Calculated properties

RPBE predicts that Co segregated to the Σ3 (111)[1-10] symmetric tilt GB in body-centred cubic W (1.44 solute atoms/nm²) (remark: the same calculation in r2SCAN missed its lab check) has a most negative segregation energy among the sites, from the most stable site in bulk W (negative = attractive) of -1.65 eV.